Calculated properties

At the WC level, AlBN$_2$ (R3m) (+2% biaxial strain in the (0001) plane, other dimensions held) shows an electron effective mass of 0.42 mₑ. At the DFT-LDA level, zinc-blende GeC (+2% biaxial strain in the (001) plane) shows an electron effective mass of 0.34 mₑ. At the DFT (PBEsol) level, Pb$_3$Ge$_3$WO$_{12}$ (R3) (+1% biaxial strain in the (0001) plane) (remark: doubtful) shows an electron effective mass of 2.23 mₑ. According to r2SCAN meta-GGA, InGa2Al3N6 (Cm) (at 4 GPa) has an electron effective mass of 0.24 mₑ. At the r2SCAN meta-GGA level, sodium lanthanum hafnium oxide (NaLaHf$_2$O$_6$) (I$\bar{4}$2m) (remark: doubtful) shows an electron effective mass of 1.25 mₑ. At the DFT-LDA level, Si$_5$GeN$_8$ (Pm) (-2.4% uniaxial strain along [010]) shows an electron effective mass of 0.70 mₑ. According to DFT (PBEsol), Mg$_2$GeSiN$_4$ (Pc) (+3.6% uniaxial strain along [100]) has an electron effective mass of 0.29 mₑ. According to DFT (PBE), wurtzite BeO (P63mc) has an electron effective mass of 0.58 mₑ. At the DFT (PBE) level, magnesium lead selenide (MgPbSe$_2$) (R3m) shows an electron effective mass of 0.51 mₑ. At the GLLB-SC level, InGa5N6 (Cm) (+1% uniaxial strain along [001]) shows an electron effective mass of 0.16 mₑ. According to PW91, copper gold rhenium chloride (CuAuReCl$_6$) (R3) (remark: doubtful: the gap is so narrow that the bands may be inverted) has an electron effective mass of 1.17 mₑ. According to AM05, Mg3CdO4 (Pm-3m) has an electron effective mass of 0.26 mₑ. At the DFT (PBEsol) level, sillimanite (Al$_2$SiO$_5$) (Pnma) (+1.5% biaxial strain in the (100) plane) shows an electron effective mass of 0.41 mₑ. According to GFN1-xTB (tight binding), a free-standing 2D crystal of Zr$_4$S$_5$Se$_3$ (+3.2% biaxial strain in its plane) (remark: doubtful) has an electron effective mass of 1.43 mₑ. According to DFT-LDA, magnesium zinc oxide (MgZnO$_2$) (P3m1) (-1% biaxial strain in the (0001) plane) has an electron effective mass of 0.29 mₑ. According to GLLB-SC, spinel Sn$_3$N$_4$ (at 3 GPa) has an electron effective mass of 0.13 mₑ. At the DFT (PBEsol) level, t-ZrO$_2$ (+1% uniaxial strain along [110]) shows an electron effective mass of 0.75 mₑ. At the DFT (PBEsol) level, Hf2SrBaO6 (Fm-3m) shows an electron effective mass of 0.47 mₑ. According to DFT (PBEsol), rubidium bismuth oxide (RbBiO$_2$) (R$\bar{3}$m) has an electron effective mass of 0.33 mₑ. At the DFT-LDA level, lithium fluoride (LiF) (Fm$\bar{3}$m) shows an electron effective mass of 0.98 mₑ. According to DFT (PBE), CsPbBrCl2 (P4/mmm) (+1.5% uniaxial strain along [001]) has an electron effective mass of 0.23 mₑ. According to DFT (PBE), Hf$_2$GeSiO$_8$ (Cmmm) has an electron effective mass of 0.39 mₑ. At the DFT-LDA level, Sc$_2$Ge$_2$Te$_5$ (P$\bar{3}$m1) (+2% biaxial strain in the (0001) plane) (remark: doubtful) shows an electron effective mass of 0.71 mₑ. According to DFT (PBE), BaAl2ZrO6 (R32) has an electron effective mass of 1.05 mₑ.